Calculated properties

Compound & Space group & measured & Theory & Remark & Result \\
\hline
Si4Ge2CSn & P3m1 & - & PET-MAD-S 1.6 (machine-learned potential) & - & shear modulus (Hill average) 42.84 GPa; Young's modulus (Hill average) 109.9 GPa; elastic constant C11 126.3 GPa; elastic constant C12 55.58 GPa; elastic constant C13 51.82 GPa; elastic constant C33 201.1 GPa \\
GeC$_3$Si$_6$ & Cm, no. 8 & - & SevenNet-0 (machine-learned potential) & - & shear modulus (Hill average) 44.84 GPa; Young's modulus (Hill average) 118.2 GPa; highest zone-centre vibration of the computed cell 858.2 cm⁻¹ \\
Ag3TaS2Te2 & Cmm2 & - & PET-OMat-S (machine-learned potential) & - & shear modulus (Hill average) 11.22 GPa; Young's modulus (Hill average) 28.58 GPa; highest zone-centre vibration of the computed cell 380.0 cm⁻¹ \\
β-MgCl2 & P-3m1 & - & vdW-DF-cx & - & shear modulus (Hill average) 13.20 GPa; Young's modulus (Hill average) 32.40 GPa; elastic constant C11 66.17 GPa; elastic constant C12 14.88 GPa; elastic constant C13 6.05 GPa; elastic constant C33 21.09 GPa \\
ordered Cd$_{0.25}$Hg$_{0.125}$Zn$_{0.625}$S & Pm, no. 6 & - & PET-OMat-S (machine-learned potential) & - & shear modulus (Hill average) 24.74 GPa; Young's modulus (Hill average) 65.37 GPa; highest zone-centre vibration of the computed cell 316.9 cm⁻¹; energy of mixing from Hg3Zn5S8 and Cd3Zn5S8 in the Pm structure 0.367 meV/atom; Poisson's ratio (Hill average) 0.321; longitudinal speed of sound in a polycrystal 4.481 km/s \\
Sr2ZrSnO6 & Fm-3m & - & rigid-ion Morse (force field) & - & shear modulus (Hill average) 94.83 GPa; Young's modulus (Hill average) 239.1 GPa; elastic constant C11 330.8 GPa; elastic constant C12 84.53 GPa; elastic constant C44 79.54 GPa; Poisson's ratio (Hill average) 0.261 \\
beta-Ge3N4 & P63/m & Ge3N4 (γ, spinel, Fd-3m): shear modulus 141 GPa (nanoindentation) & r2SCAN & - & shear modulus (Hill average) 88.03 GPa; Young's modulus (Hill average) 230.2 GPa; elastic constant C11 319.4 GPa; elastic constant C12 164.4 GPa; elastic constant C13 97.49 GPa; elastic constant C33 436.1 GPa \\
Mg3ZnS2O2 & Cmmm & - & SevenNet-0 (machine-learned potential) & - & shear modulus (Hill average) 58.41 GPa; Young's modulus (Hill average) 146.4 GPa; highest zone-centre vibration of the computed cell 410.9 cm⁻¹; Poisson's ratio (Hill average) 0.253; longitudinal speed of sound in a polycrystal 7.152 km/s; transverse speed of sound in a polycrystal 4.113 km/s \\
AuCu$_3$ & P$\bar{6}$m2, no. 187 & AuCu3 (fcc, Fm-3m): Young's modulus 114.74 GPa (polycrystal) & MACE-MPA-0 (machine-learned potential) & - & shear modulus (Hill average) 37.73 GPa; Young's modulus (Hill average) 103.2 GPa; elastic constant C11 191.3 GPa; elastic constant C12 120.3 GPa; elastic constant C13 87.45 GPa; elastic constant C33 193.3 GPa \\
AsP$_3$ & R$\bar{3}$m, no. 166 & - & LDA & doubtful: differences from other cells or methods may come from unequal k-meshes, smearings or other settings & shear modulus (Hill average) 53.08 GPa; Young's modulus (Hill average) 125.2 GPa; elastic constant C11 166.2 GPa; elastic constant C12 55.95 GPa; elastic constant C13 31.56 GPa; elastic constant C33 72.94 GPa \\
VMoCo$_4$ & C2/m, no. 12 & - & PET-OMat-S (machine-learned potential) & - & shear modulus (Hill average) 89.89 GPa; Young's modulus (Hill average) 235.1 GPa; highest zone-centre vibration of the computed cell 292.8 cm⁻¹; Poisson's ratio (Hill average) 0.307; longitudinal speed of sound in a polycrystal 5.986 km/s; transverse speed of sound in a polycrystal 3.156 km/s \\
Sn2GeSiO8 & P2/m & - & rigid-ion Morse (force field) & - & shear modulus (Hill average) 129.2 GPa; Young's modulus (Hill average) 331.2 GPa; highest zone-centre vibration of the computed cell 927.8 cm⁻¹; Poisson's ratio (Hill average) 0.282; longitudinal speed of sound in a polycrystal 8.265 km/s; transverse speed of sound in a polycrystal 4.555 km/s \\
ordered InAlSe$_{2.5}$S$_{0.5}$ & C2, no. 5 & - & PET-MAD-S 1.6 (machine-learned potential) & - & shear modulus (Hill average) 29.24 GPa; Young's modulus (Hill average) 77.69 GPa; highest zone-centre vibration of the computed cell 308.4 cm⁻¹; energy of mixing from InAlS3 and InAlSe3 in the R32 structure 1.656 meV/atom; Poisson's ratio (Hill average) 0.329; longitudinal speed of sound in a polycrystal 4.672 km/s \\
CoRh2Al3 & P-3m1 & - & SevenNet-0 (machine-learned potential) & - & shear modulus (Hill average) 39.45 GPa; Young's modulus (Hill average) 110.4 GPa; highest zone-centre vibration of the computed cell 279.8 cm⁻¹; energy of mixing from CoAl and RhAl in the Pm-3m structure 8.033 meV/atom; Poisson's ratio (Hill average) 0.399; longitudinal speed of sound in a polycrystal 5.646 km/s \\
RuNiSi$_2$ & P2$_1$, no. 4 & - & PBEsol & doubtful & shear modulus (Hill average) 103.7 GPa; Young's modulus (Hill average) 270.8 GPa; Poisson's ratio (Hill average) 0.306; longitudinal speed of sound in a polycrystal 7.031 km/s; transverse speed of sound in a polycrystal 3.720 km/s; elastic Debye temperature 541.3 K \\
Hg2SSe & P3m1 & - & PET-MAD-S 1.6 (machine-learned potential) & - & shear modulus (Hill average) 14.22 GPa; Young's modulus (Hill average) 38.95 GPa; elastic constant C11 68.76 GPa; elastic constant C12 42.45 GPa; elastic constant C13 35.98 GPa; elastic constant C33 82.94 GPa \\